Computed values

Formula & Symmetry & Case & Method & Remark & Result & experiment \\
\hline
face-centered cubic Ar & - & - & vdW-DF3-opt2 & doubtful & orientationally averaged effective hole mass (harmonic average) 2.415 m_e & - \\
C8H8Br4 & P21/c & +2.25% biaxial strain in the (001) plane & r²SCAN+D3(BJ) & - & orientationally averaged effective hole mass (harmonic average) 1.641 m_e; strain energy 0.884 meV atom⁻¹; avg. in-plane stress (+ = tension) 0.436 GPa & - \\
PbS & Cmcm, no. 63 & - & r²SCAN+rVV10 & - & orientationally averaged effective hole mass (harmonic average) 0.226 m_e & PbS (Fm-3m): hole mass = 0.1 m_e (approximate) \\
GaInNa2Se4 & Amm2, no. 38 & - & LAK & doubtful & orientationally averaged effective hole mass (harmonic average) 1.461 m_e & - \\
Cu2InAlO4 & P2/m & at 3 GPa & DFT-PBEsol & - & orientationally averaged effective hole mass (harmonic average) 1.104 m_e & - \\
TiSHCl & R3m, no. 160 & (0001) in-plane biaxial strain of -1.6% & rVV10 & - & orientationally averaged effective hole mass (harmonic average) 1.098 m_e; strain energy 5.536 meV atom⁻¹; avg. in-plane stress (+ = tension) -3.801 GPa & - \\
Mn2P2O7 & P2_1/c, no. 14 & - & MS1 & - & orientationally averaged effective hole mass (harmonic average) 1.626 m_e; highest spin magnetic moment among all atomic sites 4.605 Bohr magnetons & - \\
Au2SiO3 & P2_1/m, no. 11 & - & GAM & - & orientationally averaged effective hole mass (harmonic average) 1.485 m_e & - \\
Li2SnGeS4 & Cm & -0.5% biaxial strain in the (100) plane & SCAN+rVV10 & doubtful & orientationally averaged effective hole mass (harmonic average) 0.643 m_e & - \\
beta-Ge3N4 & P6_3/m, no. 176 & +2.4% shear, axes [1-100] and [11-20] & DFT-PBEsol & doubtful: two programs disagree under PBEsol & orientationally averaged effective hole mass (harmonic average) 6.165 m_e & - \\
Pb2ZrSnO6 & P4/mmm & - & DFT-r2SCAN & doubtful & orientationally averaged effective hole mass (harmonic average) 1.686 m_e & - \\
PbMg2F6 & P-31m, no. 162 & - & DFT-PBEsol & doubtful & orientationally averaged effective hole mass (harmonic average) 1.204 m_e & - \\
AgH2OCl & Pmma & +2% biaxial strain in the (001) plane & DFT-PBEsol & doubtful & orientationally averaged effective hole mass (harmonic average) 0.947 m_e & - \\
ordered PbS0.5Te0.5 & R3m, no. 160 & (0001) in-plane biaxial strain of +1% & DFT-PBEsol & - & orientationally averaged effective hole mass (harmonic average) 0.117 m_e; strain energy 1.248 meV atom⁻¹; avg. in-plane stress (+ = tension) 0.699 GPa & - \\
Rh4Ti4Sb3As & P-43m, no. 215 & - & DFT-r2SCAN & - & orientationally averaged effective hole mass (harmonic average) 0.617 m_e; median of the energy distribution of optical transitions 3.231 eV & - \\
Be8CoIrAl2 & P-4m2 & +0.5% uniaxial strain along [100] & DFT-r2SCAN & - & orientationally averaged effective hole mass (harmonic average) 0.295 m_e; strain energy 0.262 meV atom⁻¹; σ_uniaxial (tensile > 0) 1.919 GPa & - \\
LaTlS2 & R-3m & - & WC & - & orientationally averaged effective hole mass (harmonic average) 0.423 m_e & - \\
Pb4SnSe3Te2 & I4mm & - & MS2 & - & orientationally averaged effective hole mass (harmonic average) 0.212 m_e & - \\
InLiKAs & R3m, no. 160 & - & DFT-PBEsol & - & orientationally averaged effective hole mass (harmonic average) 0.451 m_e & - \\
C8H7NS2 & P21 & - & r²SCAN+D3(BJ) & doubtful & orientationally averaged effective hole mass (harmonic average) 3.886 m_e & - \\
HfGa2O5 & Cmcm, no. 63 & - & DFT-r2SCAN & doubtful & orientationally averaged effective hole mass (harmonic average) 1.381 m_e & - \\
Ti3Y4O12 & R-3, no. 148 & - & WC & - & orientationally averaged effective hole mass (harmonic average) 1.014 m_e & - \\
LaBaNaBr6 & P3, no. 143 & (0001) in-plane biaxial strain of -1% & DFT-PBEsol & doubtful & orientationally averaged effective hole mass (harmonic average) 0.802 m_e & - \\
MgGeN2 & Cm, no. 8 & - & vdW-DF-cx & doubtful & orientationally averaged effective hole mass (harmonic average) 1.346 m_e & - \\